C (Fd-3m), Mg on C's site next to S on C's site, charge -1, spin 1/2, about Cs symmetry, nucleus: C with 3 C at 1.52 to 1.54 Å and 1 S at 1.71 Å, 1.71 Å from the atom with the most spin, mean of 2 alike; PBEsol on HSE06 geometries (remark: this charge is never the stable one; probably depends on the cell's size); isotropic ¹³C hyperfine coupling a 28.1 MHz; axial ¹³C hyperfine coupling b (A∥ = a + 2b) 0.76 MHz; net spin on the atom (in its Voronoi cell) 0.017 electrons
3C-silicon carbide, cobalt substitutional on silicon, 3C polytype, charge -1, spin 2, about D2d symmetry, nucleus: C with 4 Si at 1.88 to 1.89 Å, 3.61 Å from the atom with the most spin, mean of 8 alike; hybrid DFT (HSE06); isotropic ¹³C hyperfine coupling a -0.35 MHz; axial ¹³C hyperfine coupling b (A∥ = a + 2b) 0.29 MHz; net spin on the atom (in its Voronoi cell) 0.002 electrons; net p spin on the atom (in its PAW sphere) 0.001 electrons